Within DFT (PBEsol), Al (space group Fm-3m, #225) (relaxed (111)[11-2] shear, constant hydrostatic P = 8 GPa, stress and strain measured from the pressurized state) (remark: not checked against measurements; in r2SCAN an instability sets in before the peak) is found to have a τ_ideal (true shear stress, first peak) of 4.59 GPa and an engineering shear strain γ at the ideal shear strength of 18.8 %.
SiC (space group P6_3mc, #186) (4H, relaxed (pure) shear in the (0001)[1-100] system) was studied in RPBE (remark: the same calculation in r2SCAN missed its lab check), where its τ_ideal (true shear stress, first peak) equals 29.8 GPa.
Pt (space group Fm-3m, #225) (sheared along [110] on (001), cell otherwise free to relax) was studied in r2SCAN meta-GGA (remark: this method missed its lab check; a lower, probably false magnetic state was set aside; sensitive to the electronic smearing; in r2SCAN an instability sets in before the peak), where its τ_ideal (true shear stress, first peak) equals 4.06 GPa and its ratio of ideal shear strength to shear modulus equals 0.079.
Within RPBE, PtAl2 (space group Fm-3m, #225) (C1 fluorite lattice, fully relaxed shear along [100] on the (001) plane) (remark: the same calculation in r2SCAN missed its lab check; in r2SCAN an instability sets in before the peak) is found to have a τ_ideal (true shear stress, first peak) of 2.97 GPa.